Simulation summary

Crystal, Method, Bulk elastic modulus [GPa]
palmierite-type Sr₃V₂O₈, r²SCAN, 91